Simulation summary

compound	symmetry	case	method	result
Pb₂ZnSe₂Te	I-4m2, no. 119	-	DFT (PBEsol)	ρ 6.283 g/cc; average nearest-neighbour interatomic distance 2.736 Å; unit cell dimension a 4.327 Å; unit-cell edge length c 21.60 Å; mean distance d_avg of the 4 nearest atoms from the Pb site 2.998 Å
In₄BiAs₂Sb	C222, no. 21	ordered P-4m2 structure	r2SCAN meta-GGA	volume per atom 32.6 A^3/atom
Tl₄HClBr₂	P2/m, no. 10	-	HSE06 hybrid DFT	conduction-band effective mass 0.25 mₑ
Ta₂W₅	C2/m, no. 12	+3% equibiaxial strain in (001)	DFT (PBEsol)	volume per atom 16.7 A^3/atom